DFT results

| Formula | Symmetry | Case | Theory | Change in volume [%] |
|---|---|---|---|---|
| CdZnSSe | P3m1 | at 4 GPa | DFT (PBE) | -6.256 |
| GeSb₂S₄ | I-4m2 | at 1.5 GPa | DFT (PBE) | -2.435 |
| As₃Ga₃N₄Sb₂ | P3m1 | at 1 GPa | r2SCAN+rVV10 | -2.271 |
| PtSiCSn | R3m | at 8 GPa | rev-vdW-DF2 | -4.847 |